Crystal & Space group & System & Method & Remark & Result \\
\hline
CH3CHCH adsorbed on Ir(100) & - & - & RPBE//rev-vdW-DF2 & the same calculation in rev-vdW-DF2 missed its lab check; some starts fell apart, so it may be short-lived & ΔEf [CH₄(g)/H₂(g) reference] 2.67 eV \\
amorphous Ga2O3 & - & O atom (bonded to 3 Ga; 3.83 Å from the defect) at an O vacancy (charge 0; the missing O was bonded to 3 Ga; nearest metals Ga at 1.4 Å, Ga at 1.7 Å, Ga at 2.5 Å, Ga at 3.3 Å and Ga at 3.4 Å) & r²SCAN & such values missed their lab check; a learned potential made the glass & C_Q(¹⁷O) 4.65 MHz; electric field gradient asymmetry parameter 0.44 \\
NiAl & Pm-3m & Cr migration by the vacancy mechanism, on Ni's site, paired with a vacancy of Ni & PBEsol on r2SCAN geometries & - & μ(Cr) at the transition state 2.23 μ_B \\
Ti diffusion along the coincidence interface of Mo(001) with TiN(001) & - & periodic interface cell with 8:9 surface cells, 45° between the lattices, TiN strain -0.7% × -0.7% & RPBE & the same calculation in r2SCAN missed its lab check; an idealized interface & diffusion activation energy along [010], including any defect formation 2.21 eV; diffusion activation energy along [-100], including any defect formation 2.21 eV; activation energy in the easiest direction minus the bulk value -1.88 eV; difference between grain-boundary and bulk activation energies plus segregation energy (lowest-barrier direction) -2.15 eV \\
hydroxylated (0001) surface of α-Al₂O₃ with a bridging OH density of 15.3 nm⁻² & - & N atom (in a molecule with no bond to the surface; bonded to H, C and Si; accepting an H bond from O) of intact adsorbed SiH2(NHtBu)2, coverage = 0.73/nm2 & PBEsol ΔSCF on r2SCAN+rVV10 geometries & its lab check passed, but had no case like this & N 1s binding energy (referenced to the vacuum level of the adsorbate-free surface, calibrated to one measured line) 402.97 eV \\
the aqueous cleavage of the Si-O bond of Si(C(CH3)3)(OH)2-OSiH3 (a cluster model of a low-k film or a silane's monolayer) by water (helped by H3PO4) & - & 3 further explicit waters, etchant at 1 mol/L, associative path & LC-ωPBE-D3(BJ)/SMD//B3LYP-D4 & this method missed its lab check & Δ‡G at 25 °C (greatest increase from the reactants or any preceding local minimum) 116.4 kJ/mol; log10 of the per-bond transition state theory rate in s⁻¹ at 25 °C in 1 M etchant -7.6 \\
purple plague (AuAl₂) & Fm-3m, No. 225 & Os incorporated on the Au sublattice & r²SCAN & - & partial charge on osmium from Bader analysis -5.25 e; magnetic moment on the Os atom 0 μ_B; relaxation volume -0.8 Å^3; shortest osmium-aluminum distance 2.51 Å \\
amorphous mixed oxide of indium, gallium and zinc in the atomic proportions 2:1:2 & - & Zn atom (neighbours O at 1.94, 1.97, 1.98 and 2.00 Å; nearest metal Ga at 3.00 Å; 2.6 Å from the defect) at interstitial H (charge +1; as a hydroxyl; nearest metals Ga at 2.5 Å, Ga at 2.5 Å, Zn at 2.6 Å, In at 2.7 Å and In at 2.7 Å) & LAK on r2SCAN geometries & such values missed their lab check; a learned potential made the glass; includes a lasting rearrangement of the glass & ⁶⁷Zn quadrupolar coupling constant C_Q 24.2 MHz; electric field gradient asymmetry parameter 0.21 \\
pristine TiN(100) & - & ordered monolayer of the alkyne C20H38 (R-C≡CH → RCC* + ½ H2, R = octadecyl), coverage 4.48 molecules nm⁻², 2 per surface cell & r2SCAN+rVV10 on rev-vdW-DF2 geometries & this kind of calculation missed its lab check; such changes were mostly too negative & ΔΦ 0.81 eV \\
In_Hf near the a-HfO₂/a-InGa₃Zn₂O₈ interface & - & 5.7 Å into amorphous HfO₂ from interface 2, site bonded to 7 O, EF at the VBM of amorphous InGa₃Zn₂O₈, vs tetragonal In and hcp Hf & HISS & one site in one model; not converged with the cell's size; a hybrid's energy for a metal is a doubtful reference; not checked against measurements & ΔHf (q = +1) 6.45 eV \\
MoO₂Cl₂* → MoO₂Cl* + Cl* on Mo(321) precovered with 5.4 Al/nm² & - & slab area 1.11 × 10⁻¹⁴ cm² per cell & rev-vdW-DF2 & this method missed its lab check on clean surfaces' barriers; it may split as it lands & forward activation barrier from the adsorbed reactant 0.54 eV \\
NO on the mixed hafnium/nitrogen-terminated HfN (100) surface & - & - & detailed balance with unit sticking on rev-vdW-DF2 & this method missed its lab check on binding energies & log₁₀ of the desorption rate coefficient in s⁻¹ at 200 °C -14.2; log₁₀ of the desorption rate coefficient in s⁻¹ at 300 °C -8.8; log₁₀ of the desorption rate coefficient in s⁻¹ at 400 °C -5.0 \\
MFM capacitor at V = 0 (film: Pca21 HfO₂ (001), both electrodes: TiN (111) with Ti termination) & - & 8 cation planes thick, rock-salt TiN strained to fit the film, abrupt single-domain model, polarization counted from cubic fluorite, with 1/2 O added for each outermost cation at its top interface & spin-polarized r2SCAN+rVV10 on geometries relaxed without spin & not checked against measurements & energy difference between polarization states (up minus down) 0.05 J m-2 \\
cluster of 4 Mg atoms on the clean β-Mo₂N(001) surface & - & most stable structure located, not reacted with the substrate & GGA-PBEsol & the same calculation in r2SCAN+rVV10 missed its lab check; a larger cell may hold a lower, longer shape & island binding energy per atom with respect to well-separated adatoms (> 0 if bound) 0.30 eV; E_detach (one atom to an isolated adatom) 0.54 eV; excess energy per atom relative to the bulk metal -0.43 eV; average energy per atom needed to remove all atoms of the cluster from the surface to vacuum as free atoms 2.14 eV; energy cost of dividing into two surface-bound clusters with 2 and 2 atoms 0.72 eV \\
baddeleyite-type hafnium oxide & - & Mg–S defect pair (Mg_Hf–S_O), charge +2, on the O site with 3 Hf at 2.04 to 2.14 Å, atom: Mg with 5 O at 1.94 to 2.17 Å, 1 S at 2.34 Å and 2 Hf at 2.75 to 2.84 Å, part of the defect & r2SCAN ΔSCF & such values missed their lab check, which had only other elements; the frozen core may make Mg's shifts 10 to 20% too large & Mg 2p core-level shift with respect to Mg_Hf in the -2 charge state 0.04 eV; initial-state Mg 2p binding-energy shift with respect to the Mg_Hf defect with charge -2 0.45 eV; final-state contribution to the Mg 2p core-level shift relative to Mg on the Hf site in charge state -2 -0.41 eV \\
amorphous In-Ga-O with In:Ga = 1:2 & - & O atom (bonded to 4 Ga; 2.56 Å from the defect) at interstitial H (charge +1; as a hydroxyl; nearest metals Ga at 2.3 Å, Ga at 2.5 Å, Ga at 2.6 Å, In at 2.8 Å and In at 2.9 Å) & r²SCAN & not checked against measurements; a learned potential made the glass; without the cell's charged background, about 0.2 eV higher per unit of positive charge; with the core hole its sign may differ & initial-state O 1s binding energy relative to the average for oxygen in the defect-free film 0.99 eV; ΔEB(O 1s, initial state) with respect to the same site in the defect-free cell 0.07 eV \\